Simulation summary

BeAlSiO4(OH) (P21/c, #14); DFT (r2SCAN); net spin moment: 0.0 μB per atom
Ni2In-type Zr2Al; DFT (PBEsol); E_form: -0.4 eV per atom
Ba2AgScO4 (P4/mmm, #123); DFT (r2SCAN); net spin moment: 0.0 μB per atom
MgCd3Te4 (P-43m, #215); hybrid DFT (HSE06); theoretical min. direct gap: 1.99 eV
Mg2InCr3S8 (R-3m, #166); DFT (r2SCAN); maximum on-site magnetic moment: 2.79 μ_B; spontaneous magnetization: 0.00 T; ferromagnetic stabilization energy relative to the lowest competing magnetic order: -7 meV per magnetic atom
hexagonal perovskite Ba3MgIr2O9; DFT (r2SCAN); crystallographic density Dx: 7.79 g cm⁻³; atomisation energy per atom: 5.31 eV per atom
CuInW2O8 (C2/c); DFT (r2SCAN); net spin moment: 0.0 μB per atom
TiTa2N4 (Cmcm, #63); DFT (r2SCAN); V/N: 11 Å³ per atom
barium aluminate (BaAl2O4) (Pnma, #62); DFT (r2SCAN); E_form: -3.0 eV per atom; vs observed: BaAl2O4 (P63): formation enthalpy = -2326 kJ/mol, or -3.444 eV/atom
Sr3Ag3Cd2 (Cmcm, #63); DFT (r2SCAN); K0: 37 GPa
Hf3ZnN (Cmcm, #63); DFT (r2SCAN); elongation of the crystal's equilibrium form: 1.02; equilibrium morphology flatness: 1.045; surface area fraction of the dominant form on the equilibrium crystal shape: 31 %; Wulff-averaged surface energy: 2.13 J/m^2; E_f of a 5 nm nanoparticle: -0.706 eV per atom; ECS sphericity: 0.95
Cu2InAlSe2S2 (01-1) (P1, #1); r2SCAN+rVV10; specific surface energy: 0.6 J/m^2
La17MnSn6O36 (1-10) (P1, #1); DFT (r2SCAN) (remark: perhaps lowered by a distortion); specific surface energy: 0.7 J/m^2
ZrSn2Se4 (Pbam, #55), neutral missing Se atom; r2SCAN+rVV10; total magnetic moment change ΔM upon vacancy formation: 0.00 μ_B
ScMoB4 (P6/mmm, #191); DFT (r2SCAN); Wulff-averaged surface energy: 2.28 J/m^2; equilibrium morphology flatness: 1; elongation of the crystal's equilibrium form: 1.02; ECS sphericity: 0.92; E_f of a 5 nm nanoparticle: -0.531 eV per atom
pyrochlore Eu2Ru2O7; DFT (r2SCAN) (remark: the magnetic order is undecided); maximum on-site magnetic moment: 6.07 μ_B; spontaneous magnetization: 1.04 T; absolute spin polarisation at the Fermi level: 64 %